Task: estimate the PET-OMat-S (machine-learned potential) result for Pt2Ni2SiGe3 (Pm).
Answer: Hill-averaged shear modulus G_H 52.54 GPa and E_Hill 140.2 GPa

Q: What does PET-OMat-S (machine-learned potential) give for rhombohedral NbCr4C5 (R-3m)?
A: The Hill-averaged shear modulus G_H is 139.7 GPa, the E_Hill is 350.5 GPa, the single-crystal elastic constant C11 is 416.6 GPa, the single-crystal elastic constant C12 is 132.2 GPa, the single-crystal elastic constant C13 is 162.7 GPa and the single-crystal elastic constant C33 is 393.9 GPa.

Task: estimate the SevenNet-l3i5 (machine-learned potential) result for L12 MnNi3 (Pm-3m).
Answer: Hill-averaged shear modulus G_H 70.03 GPa, E_Hill 186.1 GPa, single-crystal elastic constant C11 235.3 GPa, single-crystal elastic constant C12 153.6 GPa, single-crystal elastic constant C44 100.5 GPa and ν_H 0.329

Q: What does PET-MAD-S 1.6 (machine-learned potential) give for ScVC2 (R-3m)?
A: The Hill-averaged shear modulus G_H is 169.8 GPa, the E_Hill is 407.1 GPa, the single-crystal elastic constant C11 is 431.1 GPa, the single-crystal elastic constant C12 is 114.5 GPa, the single-crystal elastic constant C13 is 113.8 GPa and the single-crystal elastic constant C33 is 481.9 GPa.

Task: estimate the PET-OMat-S (machine-learned potential) result for rhombohedral BiFeAl2O6 (R3) (remark: not the ground state).
Answer: Hill-averaged shear modulus G_H 86.73 GPa, E_Hill 221.3 GPa, single-crystal elastic constant C11 324.1 GPa, single-crystal elastic constant C12 132.8 GPa, single-crystal elastic constant C13 77.77 GPa and single-crystal elastic constant C33 272.1 GPa

Task: estimate the PET-MAD-S 1.6 (machine-learned potential) result for orthorhombic Ga5P2As2Sb (Imm2).
Answer: Hill-averaged shear modulus G_H 41.79 GPa, E_Hill 103.3 GPa, ν_H 0.236, Vickers hardness predicted by an empirical model 6.311 GPa, polycrystalline longitudinal elastic wave velocity v_l 4.939 km s⁻¹ and polycrystalline transverse sound velocity 2.903 km s⁻¹

Task: estimate the PBEsol result for rhombohedral Al3GaH12 (R-3m).
Answer: Hill-averaged shear modulus G_H 30.52 GPa, E_Hill 70.03 GPa, single-crystal elastic constant C11 75.51 GPa, single-crystal elastic constant C12 12.72 GPa and single-crystal elastic constant C13 9.33 GPa

Q: What does MACE-MPA-0 (machine-learned potential) give for cubic In4CN3 (Pm-3m) (on the lattice of Hf4CN3)?
A: The Hill-averaged shear modulus G_H is 137.2 GPa, the E_Hill is 359.8 GPa, the single-crystal elastic constant C11 is 540.7 GPa, the single-crystal elastic constant C12 is 207.0 GPa, the single-crystal elastic constant C44 is 120.3 GPa and the ν_H is 0.312.

Task: estimate the PET-OMat-S (machine-learned potential) result for orthorhombic AgInSn (Amm2) (remark: doubtful: it relaxed to a cell whose proportions differ from the given one's by over 8%).
Answer: Hill-averaged shear modulus G_H 12.56 GPa, E_Hill 34.53 GPa, ν_H 0.374, polycrystalline longitudinal elastic wave velocity v_l 2.812 km s⁻¹, polycrystalline transverse sound velocity 1.261 km s⁻¹ and Θ_D (elastic) 147.0 K

Q: What does PBEsol give for B6N5P (Cm)?
A: The Hill-averaged shear modulus G_H is 295.0 GPa, the E_Hill is 674.6 GPa, the ν_H is 0.143, the Vickers hardness predicted by an empirical model is 44.55 GPa and the polycrystalline longitudinal elastic wave velocity v_l is 14.46 km s⁻¹.

Q: What does PBE give for 2H-indium arsenide (remark: doubtful)?
A: The Hill-averaged shear modulus G_H is 23.13 GPa, the E_Hill is 59.86 GPa, the single-crystal elastic constant C11 is 81.05 GPa, the single-crystal elastic constant C12 is 38.03 GPa, the single-crystal elastic constant C13 is 24.94 GPa and the single-crystal elastic constant C33 is 97.38 GPa.
In the lab, InAs (F-43m) shows a shear modulus of 28 GPa and a Young's modulus of 76 GPa (polycrystal).

Task: estimate the MACE-MPA-0 (machine-learned potential) result for monoclinic MgCu2ZnO4 (Pm).
Answer: Hill-averaged shear modulus G_H 26.36 GPa, E_Hill 73.83 GPa, ν_H 0.400, polycrystalline longitudinal elastic wave velocity v_l 5.714 km s⁻¹, polycrystalline transverse sound velocity 2.331 km s⁻¹ and Θ_D (elastic) 343.0 K